Computed values

* Cu<sub>6</sub>Ga<sub>2</sub>BiSb (space group No. 187): r²SCAN crystallographic density D<sub>x</sub> 8.433 g/cc, mean nearest-neighbor separation 2.472 Å, length of lattice vector a 4.376 Å, cell length c 10.11 Å, ⟨d<sub>NN</sub>⟩ (Ga site, 8-fold coordination) 2.729 Å
* ordered Ge<sub>0.5</sub>Sn<sub>0.5</sub>P<sub>0.5</sub>As<sub>0.5</sub> (space group No. 24): GGA-PBEsol crystallographic density D<sub>x</sub> 5.380 g/cc, mean nearest-neighbor separation 2.477 Å, length of lattice vector a 6.642 Å, b-axis lattice constant 6.799 Å, cell length c 8.126 Å, ⟨d<sub>NN</sub>⟩ (Ge site, 4-fold coordination) 2.400 Å
* SmAlH<sub>6</sub> (space group No. 166): GGA-PBEsol crystallographic density D<sub>x</sub> 4.485 g/cc, mean nearest-neighbor separation 1.800 Å, length of lattice vector a 6.238 Å, cell length c 6.046 Å, ⟨d<sub>NN</sub>⟩ (Sm site, 12-fold coordination) 2.300 Å
* HgZn3Se3Te (space group Imm2): HSE crystallographic density D<sub>x</sub> 6.067 g/cc, mean nearest-neighbor separation 2.526 Å, length of lattice vector a 8.383 Å, b-axis lattice constant 8.393 Å, cell length c 11.84 Å, ⟨d<sub>NN</sub>⟩ (Hg site, 4-fold coordination) 2.686 Å
* ScGaO3 (space group R-3c): GGA-PBEsol crystallographic density D<sub>x</sub> 5.246 g/cc, mean nearest-neighbor separation 1.973 Å, length of lattice vector a 5.281 Å, cell length c 12.79 Å, ⟨d<sub>NN</sub>⟩ (Sc site, 3-fold coordination) 2.009 Å
* CaCu<sub>2</sub>SiSe<sub>3</sub>Te (space group No. 8), 44% unlike-species pairs, Cm ordering: GGA-PBEsol crystallographic density D<sub>x</sub> 4.954 g/cc, mean nearest-neighbor separation 2.406 Å, length of lattice vector a 10.08 Å, b-axis lattice constant 8.950 Å, cell length c 8.323 Å, lattice parameter β (conventional cell) 92.09 degrees
* Mo<sub>4</sub>SiC<sub>2</sub>P (space group No. 187): r²SCAN crystallographic density D<sub>x</sub> 7.594 g/cc, mean nearest-neighbor separation 2.248 Å, length of lattice vector a 3.150 Å, cell length c 11.88 Å, ⟨d<sub>NN</sub>⟩ (Mo site, 3-fold coordination) 2.138 Å
* Zr<sub>3</sub>PO (space group No. 146), 62% unlike-species pairs, R3 ordering: r²SCAN crystallographic density D<sub>x</sub> 6.101 g/cc, mean nearest-neighbor separation 2.343 Å, length of lattice vector a 5.965 Å, cell length c 33.98 Å
* In<sub>4</sub>Cd<sub>3</sub> (space group No. 166): r²SCAN crystallographic density D<sub>x</sub> 7.472 g/cc, mean nearest-neighbor separation 3.100 Å
* Sc5Al3C (space group P63/mcm): r²SCAN crystallographic density D<sub>x</sub> 2.986 g/cc, mean nearest-neighbor separation 2.629 Å, length of lattice vector a 8.332 Å, cell length c 5.877 Å, mean first-shell distance ⟨R⟩ for the Sc site 2.740 Å
* ordered Na<sub>0.75</sub>Li<sub>0.25</sub>GaC (space group No. 187): HSE crystallographic density D<sub>x</sub> 3.771 g/cc, mean nearest-neighbor separation 2.292 Å, length of lattice vector a 6.824 Å, cell length c 4.398 Å, ⟨d<sub>NN</sub>⟩ (Ga site, 3-fold coordination) 1.970 Å
* SiO<sub>2</sub> (space group No. 14), biaxial ε<sub>∥</sub> = -0.75%, (100) plane: GGA-PBEsol crystallographic density D<sub>x</sub> 2.053 g/cc, mean nearest-neighbor separation 1.614 Å, minimum distance from Si to its nearest neighbors 1.605 Å, longest Si–X distance (X = first-shell neighbor) 1.627 Å; vs experimental value: unstrained SiO2 (phase not stated): density = 2.65 g/cm³ (crystalline)
* Ba<sub>2</sub>BiI (space group No. 123): GGA-PBEsol crystallographic density D<sub>x</sub> 5.881 g/cc, mean nearest-neighbor separation 3.467 Å, length of lattice vector a 4.986 Å, cell length c 6.935 Å, ⟨d<sub>NN</sub>⟩ (Ba site, 6-fold coordination) 3.506 Å
* Mo4CrW5Co2 (space group C2/m): r²SCAN crystallographic density D<sub>x</sub> 13.67 g/cc, mean nearest-neighbor separation 2.604 Å, length of lattice vector a 8.620 Å, b-axis lattice constant 5.053 Å, cell length c 8.699 Å, lattice parameter β (conventional cell) 109.2 degrees
* Au5In2Sn2 (space group P-3m1): GGA-PBEsol crystallographic density D<sub>x</sub> 12.49 g/cc, mean nearest-neighbor separation 2.807 Å, length of lattice vector a 4.285 Å, cell length c 12.14 Å, ⟨d<sub>NN</sub>⟩ (Sn site, 6-fold coordination) 2.847 Å
* Hf<sub>2</sub>VPt (space group No. 123): r²SCAN crystallographic density D<sub>x</sub> 14.16 g/cc, mean nearest-neighbor separation 2.833 Å, length of lattice vector a 3.291 Å, cell length c 6.529 Å, ⟨d<sub>NN</sub>⟩ (V site, 8-fold coordination) 2.824 Å
* WTiSi<sub>2</sub>C<sub>4</sub> (space group No. 156), 30% unlike-species pairs, P3m1 ordering: r²SCAN crystallographic density D<sub>x</sub> 5.981 g/cc, mean nearest-neighbor separation 1.932 Å, length of lattice vector a 3.151 Å, cell length c 21.70 Å
* In<sub>2</sub>VF<sub>6</sub> (space group No. 12), magnetic moments reversed on every other (110) plane: GGA-PBEsol crystallographic density D<sub>x</sub> 4.488 g/cc, mean nearest-neighbor separation 1.979 Å
* Al<sub>6</sub>O (space group No. 166): r²SCAN crystallographic density D<sub>x</sub> 1.961 g/cc, mean nearest-neighbor separation 2.122 Å, length of lattice vector a 7.373 Å, cell length c 19.20 Å, mean first-shell distance ⟨R⟩ for the Al site 2.542 Å
* C<sub>17</sub>H<sub>22</sub>B<sub>10</sub> (space group No. 2), at p = 0.5 GPa: rVV10 crystallographic density D<sub>x</sub> 1.302 g/cc, mean nearest-neighbor separation 1.171 Å, minimum distance from H to its nearest neighbors 1.086 Å, longest H–X distance (X = first-shell neighbor) 1.190 Å
* Cu2ZnHfSe3Te (space group Cm): GGA-PBEsol crystallographic density D<sub>x</sub> 6.920 g/cc, mean nearest-neighbor separation 2.415 Å, length of lattice vector a 7.824 Å, b-axis lattice constant 8.201 Å, cell length c 6.416 Å, lattice parameter β (conventional cell) 121.0 degrees
* Ag<sub>9</sub>Pt (space group No. 47): r²SCAN crystallographic density D<sub>x</sub> 11.38 g/cc, mean nearest-neighbor separation 2.844 Å, ⟨d<sub>NN</sub>⟩ (Pt site, 12-fold coordination) 2.868 Å
* ordered Mg<sub>0.25</sub>Cd<sub>0.75</sub>Te (space group No. 215): GGA-PBEsol crystallographic density D<sub>x</sub> 5.314 g/cc, mean nearest-neighbor separation 2.798 Å, length of lattice vector a 6.483 Å, ⟨d<sub>NN</sub>⟩ (Cd site, 4-fold coordination) 2.814 Å
* Lu3ZrAs4 (space group Cmmm): GGA-PBEsol crystallographic density D<sub>x</sub> 8.924 g/cc, mean nearest-neighbor separation 2.757 Å, length of lattice vector a 7.855 Å, b-axis lattice constant 11.09 Å, cell length c 3.913 Å, ⟨d<sub>NN</sub>⟩ (Lu site, 6-fold coordination) 2.782 Å
* rocksalt MoC: r²SCAN crystallographic density D<sub>x</sub> 8.626 g/cc, mean nearest-neighbor separation 2.182 Å, length of lattice vector a 4.364 Å, minimum Mo–neighbor distance d<sub>min</sub> 2.182 Å; vs experimental value: density = 9.15 g/cm³ (fcc), a = 4.28 Å (face-centred cubic, quenched from Mo-C melt, alongside Mo2C)
* Ni2PtAl5 (space group Imm2): r²SCAN crystallographic density D<sub>x</sub> 6.951 g/cc, mean nearest-neighbor separation 2.597 Å, length of lattice vector a 3.686 Å, b-axis lattice constant 3.714 Å, cell length c 15.61 Å, ⟨d<sub>NN</sub>⟩ (Pt site, 12-fold coordination) 2.703 Å
* Hf<sub>5</sub>Ag<sub>3</sub> (space group No. 123): r²SCAN crystallographic density D<sub>x</sub> 12.57 g/cc, mean nearest-neighbor separation 2.993 Å, length of lattice vector a 3.162 Å, cell length c 16.07 Å, mean first-shell distance ⟨R⟩ for the Ag site 3.020 Å
* Mg<sub>3</sub>Pb<sub>3</sub>Cu<sub>4</sub>In<sub>4</sub> (space group No. 12), 75% unlike-species pairs, C2/m ordering: GGA-PBEsol crystallographic density D<sub>x</sub> 8.090 g/cc, mean nearest-neighbor separation 2.864 Å, length of lattice vector a 6.304 Å, b-axis lattice constant 6.072 Å, cell length c 15.19 Å, lattice parameter β (conventional cell) 96.06 degrees
* La<sub>2</sub>RhIn<sub>4</sub>Si<sub>2</sub> (space group No. 139): r²SCAN crystallographic density D<sub>x</sub> 6.904 g/cc, mean nearest-neighbor separation 2.875 Å, length of lattice vector a 4.498 Å, cell length c 21.31 Å, ⟨d<sub>NN</sub>⟩ (Si site, 9-fold coordination) 3.125 Å
* Sr3NiN2O (space group P4/mmm): r²SCAN (remark: not the ground state) crystallographic density D<sub>x</sub> 4.827 g/cc, mean nearest-neighbor separation 2.215 Å, length of lattice vector a 3.779 Å, cell length c 8.807 Å, mean first-shell distance ⟨R⟩ for the Sr site 2.654 Å
* CsHS (space group No. 11): HSE crystallographic density D<sub>x</sub> 2.880 g/cc, mean nearest-neighbor separation 1.980 Å, length of lattice vector a 4.925 Å, b-axis lattice constant 5.405 Å, cell length c 7.325 Å, lattice parameter β (conventional cell) 101.0 degrees
* InSnCrH6 (space group P-6m2): rVV10 crystallographic density D<sub>x</sub> 4.384 g/cc, mean nearest-neighbor separation 1.838 Å, length of lattice vector a 4.732 Å, cell length c 5.696 Å, mean first-shell distance ⟨R⟩ for the H site 1.664 Å